Relaxed structures from a DFT study of Ru on Al's site in GaAlAs2 (P-4m2)

They can include metastable forms and reference structures, such as a clean host or a free molecule. Learned potentials proposed many of the starting structures, and made any amorphous part.

A periodic cell (Al11As24Ga12Ru, charge -1), relaxed in HSE06:
48
Lattice="-4.0142 -8.0284 -5.6691 4.0142 -8.0284 5.6691 -8.0284 4.0142 5.6691" pbc="T T T"
Ga -4.04 -7.992 -5.62
Al -6.175 -6.014 -2.814
As -1.993 -7.848 -1.567
As -2.011 -4.201 -1.568
As -2.014 -12.014 -1.424
As -6.029 -8.029 -1.424
As -6.049 -4.003 -1.414
Ga -3.96 -7.991 -0.066
Ga -0.043 -8.005 -0.062
Ga -3.965 -4.045 -0.076
Ga -4.028 -12.028 0.002
Ga -8.014 -8.034 0.032
Ga -0.031 -12.071 0.051
Ga -8.007 -3.972 0.088
As -4.024 -10.006 1.4
As -0.037 -10.018 1.398
As -4.018 -6.017 1.415
As 0 -6.023 1.415
As -3.909 -2.026 1.369
As 0.031 -2.022 1.384
As -0.16 -14.048 1.536
As -7.993 -6.029 1.452
As -7.891 -2.008 1.581
Ru -10.054 -2.007 2.577
Al 1.961 -10.091 2.832
Al -2.028 -10.036 2.83
Al -10.022 -5.965 2.827
Al -2.007 -6.021 2.825
Al 1.993 -6.019 2.842
Al -5.85 -2.014 2.843
Al -1.952 -1.997 2.819
Al -6.006 -10.028 2.868
Al -5.993 -6.036 2.877
As -2.021 -8.029 4.244
As 2.001 -8.049 4.245
As -2.011 -4.007 4.235
As -6.016 -12.022 4.308
As -6.018 -8.042 4.31
As -5.992 -4.012 4.261
As -5.995 -0.012 4.259
Ga -8.075 -0.028 5.601
Ga -3.989 -8.075 5.748
Ga -0.009 -8.023 5.665
Ga -4.002 -4.025 5.698
As -4.04 -6.026 7.123
As -0.108 -6.013 7.085
As -4.006 -2.014 7.123
Al -2.057 -6.008 8.559
